First-principles data

## LiBiO2 (P21/m)
HSE06+D3(BJ) results
electron effective mass: 0.66 m_e